crystal, symmetry, case, method, surface energy σ [J/m²]
Mg8Hg4CdZn3S16, I-4m2, (100) surface, r2SCAN, 0.5